Calculated properties

- tetragonal Bi<sub>4</sub>Ge<sub>3</sub>O<sub>12</sub> (#139), +4.5% axial strain in the [110] direction: SCAN computed smallest direct gap 2.119 eV; vs experiment: unstrained Bi4Ge3O12 (eulytite, I-43d): band gap = 4.1 eV (298 K, approximate)
- rhombohedral ordered Hf<sub>1.5</sub>Zr<sub>0.5</sub>C (#166): DFT (PBEsol) formation energy -0.7 eV/atom
- cubic Sc<sub>3</sub>InO (scandium indium oxide) (#221): DFT (PBEsol) bulk modulus 108 GPa
- Nb2Mn3Al (Cmmm): DFT (PBEsol) density of states within about 0.2 eV of the Fermi level 0.799 states/eV per atom, spin polarisation near the Fermi level -67.71 %, largest spin moment on one atom 0.759 μB
- AlScCu2Se4 (Aem2): r2SCAN meta-GGA mean electron effective mass 0.42 m_e
- cubic Kr (#225): r2SCAN+rVV10 computed band gap 8.0 eV; vs experiment: Kr (solid): band gap = 11.6 eV (ionization to conduction band bottom)
- rhombohedral Ag-Pd-Sn compound AgPd<sub>2</sub>Sn<sub>4</sub> (#166): MS1 (remark: doubtful) density of states within about 0.2 eV of the Fermi level 0.347 states/eV per atom
- orthorhombic Nb-Co compound NbCo (#62): DFT (PBEsol) density of states within about 0.4 eV of the Fermi level 1.063 states/eV per atom, energy relative to the Pmma structure -7.15 meV/atom